Computed values

AlB$_3$In$_2$N$_6$ (P31m, No. 157); PET-MAD-S 1.6 (machine-learned potential) (remark: doubtful: the cell and its end members may not have kept one structure); energy of mixing from AlBN2 and InBN2 in the P3m1 structure 15.31 meV/atom